Simulation summary

| Compound | System | Method | Remark | Result |
|---|---|---|---|---|
| gaseous SbFCl2 | name: dichlorofluoroantimony | ωB97X-D3(BJ) | - | distance between the antimony and fluorine atoms 1.898 Å; centre-to-ligand Sb–Cl distance 2.312 Å; Cl-Sb-Cl bond angle 97 degrees; Cl-Sb-F bond angle 96 degrees |
| gaseous SbFBr⁻ | singlet, anion of: bromofluoroantimony | ωB97X-D3(BJ) | a ground state's spin is unsure | distance between the antimony and fluorine atoms 1.988 Å; distance between the antimony and bromine atoms 2.591 Å; Br-Sb-F bond angle 95 degrees |